Computed values

bare TiN(100), reaction Si(OEt)4 → Si(OEt)3* + OEt* (dissociative adsorption), 1.16 nm² cell
functional: r2SCAN+rVV10
remark: crowded by its periodic images
Si-O distance at the transition state (a bond that the reaction breaks): 3.67 Å
lower bound on the transition state's imaginary frequency: 56 cm-1